DFT results

In-Ga-O in the amorphous phase (In:Ga at. ratio 1:1), O atom (bonded to 3 Ga; 3.19 Å from the defect) at interstitial H (charge +1; as a hydroxyl; nearest metals Ga at 2.4 Å, Ga at 2.5 Å, Ga at 2.5 Å, Ga at 2.6 Å and In at 3.2 Å) | LAK on r2SCAN geometries (remark: such values missed their lab check; a learned potential made the glass) | quadrupole coupling C_Q of ¹⁷O: 4.53 MHz
amorphous 3:1:2 indium-gallium-zinc oxide, O atom (bonded to 1 Ga and 2 Zn; 2.80 Å from the defect) at interstitial H (charge -1; as a hydroxyl; nearest metals Zn at 2.6 Å, In at 2.8 Å, Ga at 2.8 Å, In at 2.8 Å and Zn at 2.9 Å) | LAK on r2SCAN geometries (remark: such values missed their lab check; a learned potential made the glass; it may ionize in a larger cell; metals trap two of the electrons, and in HSE06 such forms are almost never as stable as charge +1) | quadrupole coupling C_Q of ¹⁷O: 4.20 MHz
In-Ga-O in the amorphous phase (In:Ga at. ratio 1:5), O atom (bonded to 3 Ga; 2.61 Å from the defect) at interstitial H (charge -1; as H on metal; nearest metals Ga at 1.7 Å, Ga at 1.8 Å, Ga at 2.7 Å, Ga at 3.2 Å and Ga at 3.2 Å) | HSE06 on r2SCAN geometries (remark: such values missed their lab check; a learned potential made the glass; usually not the lowest form at this charge) | quadrupole coupling C_Q of ¹⁷O: 6.11 MHz
In-Ga-O in the amorphous phase (In:Ga at. ratio 3:1), O atom (bonded to 3 Ga; 3.98 Å from the defect) at an O vacancy (charge 0; the missing O was bonded to 2 In and 1 Ga; nearest metals In at 1.9 Å, In at 2.1 Å, Ga at 2.1 Å, In at 3.4 Å and In at 3.5 Å) | LAK on r2SCAN geometries (remark: such values missed their lab check; a learned potential made the glass; it may ionize in a larger cell) | quadrupole coupling C_Q of ¹⁷O: 4.59 MHz
Ga-Zn-O in the amorphous phase (Ga:Zn at. ratio 2:1), O atom (bonded to 3 Ga; 2.55 Å from the defect) at an O vacancy holding one H (charge -1; as H on metal; the missing O was bonded to 2 Ga and 1 Zn; nearest metals Zn at 1.8 Å, Ga at 1.8 Å, Ga at 2.4 Å, Ga at 3.0 Å and Ga at 3.2 Å) | LAK on r2SCAN geometries (remark: such values missed their lab check; a learned potential made the glass; it may ionize in a larger cell; metals trap two of the electrons) | quadrupole coupling C_Q of ¹⁷O: 3.86 MHz
amorphous In-Ga oxide (In:Ga = 2:1), O atom (bonded to 3 In and 1 Ga; 2.53 Å from the defect) at an O vacancy holding one H (charge +1; as H on metal; the missing O was bonded to 4 In; nearest metals In at 2.0 Å, In at 2.3 Å, In at 2.4 Å, In at 2.5 Å and In at 3.3 Å) | LAK on r2SCAN geometries (remark: such values missed their lab check; a learned potential made the glass; includes a lasting rearrangement of the glass) | quadrupole coupling C_Q of ¹⁷O: -2.21 MHz
amorphous 1:4:1 indium-gallium-zinc oxide, O atom (bonded to 2 In and 2 Ga; to 1 In and 2 Ga without the defect; 2.62 Å from the defect) at an O vacancy with one H 2.6 Å away (charge -1; as H on metal; the missing O was bonded to 1 In and 2 Ga; the metals nearest to the vacant site are Ga at 1.4 Å, In at 1.9 Å, Ga at 2.1 Å, Zn at 3.1 Å and Ga at 3.4 Å) | HSE06 on r2SCAN geometries (remark: such values missed their lab check; a learned potential made the glass; metals trap two of the electrons, and in HSE06 such forms are almost never as stable as charge +1) | quadrupole coupling C_Q of ¹⁷O: 4.05 MHz
In-Zn-O in the amorphous phase (In:Zn at. ratio 2:1), O atom (bonded to 3 In; to 4 In without the defect; 2.47 Å from the defect) at an O vacancy holding two H (charge +2; as one H on metal and a hydroxyl; the missing O was bonded to 4 In; nearest metals In at 2.1 Å, In at 2.3 Å, In at 2.3 Å, In at 2.7 Å and Zn at 3.7 Å) | HSE06 on r2SCAN geometries (remark: such values missed their lab check; a learned potential made the glass) | quadrupole coupling C_Q of ¹⁷O: 5.47 MHz
amorphous Ga-Zn oxide (Ga:Zn = 1:2), O atom (bonded to 1 Ga and 3 Zn at 1.84 to 2.14 Å), defect-free, quenched sample 6 | LAK on r2SCAN geometries (remark: such values missed their lab check; a learned potential made the glass) | quadrupole coupling C_Q of ¹⁷O: 2.27 MHz
In-Zn-O in the amorphous phase (In:Zn at. ratio 1:3), O atom (bonded to 1 In and 3 Zn; 3.32 Å from the defect) at interstitial H (charge +1; as a hydroxyl; nearest metals Zn at 2.3 Å, Zn at 2.4 Å, In at 2.7 Å, Zn at 2.9 Å and Zn at 3.2 Å) | HSE06 on r2SCAN geometries (remark: such values missed their lab check; a learned potential made the glass; includes a lasting rearrangement of the glass) | quadrupole coupling C_Q of ¹⁷O: -2.58 MHz
amorphous 1:1:4 indium-gallium-zinc oxide, O atom (bonded to 1 In and 3 Zn at 1.91 to 2.25 Å), defect-free quenched configuration #5 | r2SCAN with semicore states (remark: such values missed their lab check; a learned potential made the glass) | quadrupole coupling C_Q of ¹⁷O: 3.72 MHz
amorphous 3:2:1 indium-gallium-zinc oxide, O atom (neighbours Ga at 1.91 Å (which has 4 O), In at 2.05 Å (5 O), In at 2.14 Å (5 O); 2.52 Å from the defect) at an O vacancy holding one H (charge -1; as H on metal; the missing O was bonded to 2 In, 1 Ga and 1 Zn; nearest metals Ga at 1.9 Å, Zn at 2.1 Å, In at 2.2 Å, In at 2.4 Å and In at 3.6 Å) | r²SCAN (remark: such values missed their lab check; a learned potential made the glass; it may ionize in a larger cell; metals trap two of the electrons, and in HSE06 such forms are almost never as stable as charge +1) | quadrupole coupling C_Q of ¹⁷O: 3.50 MHz | field-gradient asymmetry η: 0.44
amorphous In-Zn oxide (In:Zn = 5:1), O atom (bonded to 4 In; 3.29 Å from the defect) at interstitial H (charge -1; as H on metal; nearest metals In at 1.9 Å, In at 2.0 Å, In at 2.9 Å, Zn at 3.1 Å and Zn at 3.4 Å) | HSE06 on r2SCAN geometries (remark: such values missed their lab check; a learned potential made the glass; usually not the lowest form at this charge) | quadrupole coupling C_Q of ¹⁷O: 2.90 MHz
amorphous 2:1:3 indium-gallium-zinc oxide, O atom (bonded to 1 In and 2 Zn at 1.88 to 2.06 Å), defect-free quenched configuration #3 | LAK on r2SCAN geometries (remark: such values missed their lab check; a learned potential made the glass) | quadrupole coupling C_Q of ¹⁷O: 4.87 MHz
amorphous In-Zn oxide (In:Zn = 1:1), O atom (bonded to 1 In and 3 Zn; 2.65 Å from the defect) at interstitial H (charge -1; as a hydroxyl; nearest metals Zn at 2.4 Å, Zn at 2.5 Å, Zn at 2.8 Å, Zn at 2.8 Å and Zn at 2.8 Å) | HSE06 on r2SCAN geometries (remark: such values missed their lab check; a learned potential made the glass; it may ionize in a larger cell; metals trap two of the electrons, and in HSE06 such forms are almost never as stable as charge +1; the sign means little, as η is near 1) | quadrupole coupling C_Q of ¹⁷O: 2.13 MHz
In-Zn-O in the amorphous phase (In:Zn at. ratio 1:2), O atom (bonded to 2 In and 2 Zn; 3.20 Å from the defect) at an O vacancy (charge +2; the missing O was bonded to 2 In and 1 Zn; nearest metals In at 2.1 Å, Zn at 2.2 Å, In at 2.3 Å, Zn at 2.6 Å and Zn at 3.2 Å) | LAK on r2SCAN geometries (remark: such values missed their lab check; a learned potential made the glass) | quadrupole coupling C_Q of ¹⁷O: -3.93 MHz